First-principles data

At the HSEsol level, InSn2I5 (No. 140) shows a magnetic moment of 0.00 μB/atom.
At the DFT (r2SCAN) level, WGa9 (Cmme) shows a magnetic moment of 0.00 μB/atom.
According to DFT (r2SCAN), Ti2Zn3Si (No. 65) has a magnetic moment of 0.00 μB/atom.
According to DFT (PBEsol), FePd2Ge3 (Pnma) has a magnetic moment of 0.00 μB/atom.